First-principles data

r2SCAN predicts that a two-dimensional crystal of MnC₂O₆ in R3̄, no. 148 (1 layer thick) has an ionization potential (IP) of 8.12 eV. PBEsol predicts that the (010) surface of Mg2CdTe3 in Cc (13.7 Å film) has an ionization potential (IP) of 5.72 eV. WC gives a (112̄0) slab of lithium magnesium hydride LiMgH₃ in R3̄, no. 148 (thickness t = 5.0 Å) an ionization potential (IP) of 4.88 eV. TM gives the ZnInNO(010) surface in Pmc2₁, no. 26 (thickness t = 5.8 Å) (remark: doubtful: the cells may differ in a second way, such as a distortion that only some of them made, so their differences needn't come from the stated change) an ionization potential (IP) of 5.23 eV. PBEsol gives the (010) surface of SrZnO2 in Pnma (5.0 Å film) an ionization potential (IP) of 4.11 eV. HISS predicts that the Ca₂PN₃(001) surface in Cmce, no. 64 (thickness t = 16.8 Å) has an ionization potential (IP) of 5.12 eV. HSE06 gives a (010) slab of barium magnesium fluoride BaMgF₄ in Cmc2₁, no. 36 (thickness t = 14.6 Å) an ionization potential (IP) of 9.42 eV. r2SCAN predicts that a sheet of MnSn2O2Cl2 in C2/m (2 layers) (remark: not the ground state) has an ionization potential (IP) of 5.30 eV. r2SCAN predicts that a (100) slab of rubidium magnesium silver telluride RbMgAgTe₂ in I4̄m2, no. 119 (thickness t = 6.7 Å) has an ionization potential (IP) of 3.74 eV. MS-PBEl predicts that the Ga₂BAs₃(100) surface in I4̄m2, no. 119 (thickness t = 7.5 Å) has an ionization potential (IP) of 4.59 eV. r2SCAN gives the (101) surface of CoIn2 in I4/mcm (4.2 Å film) an ionization potential (IP) of 4.19 eV. N12 gives the TlHfSe₂Cl(100) surface in P2₁/m, no. 11 (thickness t = 8.2 Å) an ionization potential (IP) of 5.18 eV. WC gives the (001) surface of WTiO4 in P21 (10.1 Å film) an ionization potential (IP) of 5.94 eV. r2SCAN+D3(BJ)-ATM predicts that a (001) slab of thallium tantalum selenide TlTaSe₃ in Pnma, no. 62 (thickness t = 22.1 Å) has an ionization potential (IP) of 5.29 eV. PBEsol predicts that a (010) film of Cd4ZnS5 (about 10 Å thick ({110} on the underlying cubic axes), with Te for the outermost S) has an ionization potential (IP) of 4.77 eV. SCAN predicts that the antifluorite Mg₂C(111) surface (thickness t = 12.5 Å) has an ionization potential (IP) of 3.05 eV. WC gives the Ag₂Cr₂SiS₆(010) surface in C2/m, no. 12 (thickness t = 10.2 Å) (remark: not the ground state) an ionization potential (IP) of 4.99 eV. BLYP predicts that the (010) surface of MgZn4O5 in Immm (6.4 Å film) has an ionization potential (IP) of 4.81 eV. PBEsol gives the (101) surface of Rb2Hg2SnI4 in I4/mmm (6.3 Å film) an ionization potential (IP) of 4.39 eV. SOGGA gives the InGa₃PAs₃(112̄0) surface in R3m, no. 160 (thickness t = 6.1 Å) an ionization potential (IP) of 5.05 eV. r2SCAN predicts that a two-dimensional crystal of Zr₃S₂Se₃Te has an ionization potential (IP) of 5.47 eV. PBEsol gives a sheet of V2CdBr6 an ionization potential (IP) of 4.53 eV. LDA predicts that the InGa₂BAs₄(010) surface in Cm, no. 8 (thickness t = 3.9 Å) has an ionization potential (IP) of 5.44 eV. r2SCAN gives the TlHF₂(100) surface in I4/mcm, no. 140 (thickness t = 14.6 Å) an ionization potential (IP) of 7.10 eV. r2SCAN+D3(BJ)-ATM predicts that the (11-20) surface of CdGa2HfO6 in P-3m1 (6.8 Å film) has an ionization potential (IP) of 5.87 eV. OFR2 predicts that the ramsdellite TiO₂(100) surface (thickness t = 14.1 Å) has an ionization potential (IP) of 7.80 eV. As measured, TiO2 (anatase, I41/amd) has an ionisation energy of 7.3 eV (valence band maximum relative to vacuum). r2SCAN+rVV10 gives the (11-20) surface of K4ZnSb2 in R-3m (11.9 Å film) an ionization potential (IP) of 3.09 eV. r2SCAN+D3(BJ) gives a (112̄0) slab of potassium rhodium selenide KRhSe₂ in R3m, no. 160 (thickness t = 7.7 Å) an ionization potential (IP) of 3.78 eV. HSE06+D3(BJ) gives a two-dimensional crystal of Sn₄GeSSe₉ in Cm, no. 8 (1 layer thick) (remark: doubtful) an ionization potential (IP) of 6.42 eV. HSE03 predicts that the (100) surface of GaTaO4 in C2/m (12.0 Å film) has an ionization potential (IP) of 5.49 eV. PBEsol gives the pyrite-type ZnO₂(110) surface (thickness t = 6.9 Å) an ionization potential (IP) of 5.63 eV. PBEsol predicts that the rock-salt PbPo(001) surface (thickness t = 13.1 Å) has an ionization potential (IP) of 4.52 eV.